Calculated properties

Formula; Symmetry; Case; Method; Remark; Result; observed
Sc4Si3; I-43d, No. 220; -; r2SCAN; -; "density ρ 3.194 g cm⁻³; avg. NN distance r_NN 2.712 Å; cell length a 8.189 Å; average distance d_avg from Si to the 4 nearest atoms 2.712 Å"; -
Ta2W2CN3; Pmm2; -; PBEsol; -; "lowest zone-center optical phonon frequency (negative if imaginary) 131.0 1/cm; total EPC strength λ 0.529; electron mean free path (EMFP) at 300 K 7.290 nm"; -
Al3PdRu2; Cmmm, No. 65; -; LDA; -; formation energy from the elements -0.83 eV per atom; -
Zn2Ni3CoSc6; I4mm, No. 107; ε_biax = +0.8% in the (001) plane; MACE-MPA-0 (machine-learned potential); without LO-TO splitting; highest-frequency Γ mode without LO–TO splitting 219 1/cm; -
Ge3C; P3m1, No. 156; -; r²SCAN+rVV10; -; DOS within ~0.2 eV of E_F 0.147 states/eV per atom; -
CsKAg2O4; C2; -3% biaxial strain in the (001) plane; r²SCAN+D3(BJ); -; "energy difference ΔE with respect to the unstrained lattice 6.655 meV per atom; average in-plane stress (σ_xx + σ_yy)/2 (tensile > 0) -1.743 GPa"; -
LaMg3; Fm-3m, No. 225; -; HSE06; -; computed band-gap energy 0.00 eV; band gap 0 eV (a metal, no gap)
Sn2GePb7; R3m, No. 160; -; vdW-DF2; -; DOS within ~0.2 eV of E_F 0.246 states/eV per atom; -
Sn2ZnBeAs4; I-42m, No. 121; -; r2SCAN; -; "cell length a 5.781 Å; unit-cell edge length c 11.36 Å; density ρ 5.349 g cm⁻³; avg. NN distance r_NN 2.389 Å"; -
SiSe2; Ibam; at 6 GPa; HSE06+D3(BJ); -; volume 21.4 Å³ per atom; -
GaNb5; P2/m, No. 10; +1.5% strain applied along the [100] axis; r2SCAN; without LO-TO splitting; highest-frequency Γ mode without LO–TO splitting 237 1/cm; -
Ru2YP2; I4/mmm, No. 139; -; r²SCAN+rVV10; -; formation energy from the elements -1.15 eV per atom; -